Calculated properties

Calculations on orthorhombic AuCuRb2C4 [Pmmm, orthorhombic] with HSE yield a computed energy band gap of 3.07 eV.

Calculations on tetragonal GaCuMg4 [I422, tetragonal] (+3% equibiaxial strain in (100)) with HSE yield a computed energy band gap of 0.00 eV.

As measured, Sb2Se3 (Pnma) has a band gap of 1.2 eV (orthorhombic, 0 K, approximate). Calculations on orthorhombic Sb2Se3 with RS-DDH yield a computed energy band gap of 1.25 eV.

With PBEsol0, we obtain for rhombohedral ordered Sc0.5Ga0.5N [R3m, rhombohedral] a computed energy band gap of 3.93 eV.

Calculations on tetragonal Ga2InAs3 [I-4m2, tetragonal] with GGA-PBEsol yield a computed energy band gap of 0.00 eV.

Calculations on triclinic Bi3AgS6 [P-1, triclinic] with r2SCAN+D3(BJ) yield a computed energy band gap of 0.00 eV.

With rVV10, we obtain for trigonal SnNb3S8 [P-3m1, trigonal] a computed energy band gap of 0.00 eV.

With LC-ωPBE, we obtain for orthorhombic ordered Mg0.75Zn0.25O [Pmm2, orthorhombic] (P = 12 GPa) a computed energy band gap of 9.04 eV.

Calculations on trigonal Ru3HfTaTi [P3m1, trigonal] with optB86b-vdW yield a computed energy band gap of 0.00 eV.

With HSE, we obtain for ZnInPS [R3m] a computed energy band gap of 1.70 eV.

Calculations on trigonal Mg2Ba2O2SeTe [P3m1, trigonal] with HSE yield a computed energy band gap of 2.99 eV.

With HSE, we obtain for BGe2P [I-42d] a computed energy band gap of 1.00 eV.

In experiments on Zn2GeO4 (R-3), the band gap is 4.68 eV. With B1WC, we obtain for tetragonal Zn2GeO4 [I-42m, tetragonal] a computed energy band gap of 3.69 eV.

Calculations on hexagonal Mo2ZrN3 [P-6m2, hexagonal] with r²SCAN yield a computed energy band gap of 0.00 eV.

Calculations on tetragonal Rh2CoTa [P4/mmm, tetragonal] with HSE yield a computed energy band gap of 0.00 eV.

With M06-2X, we obtain for monoclinic Tl3Sr2BaS3Cl3 [Cm, monoclinic] a computed energy band gap of 5.39 eV.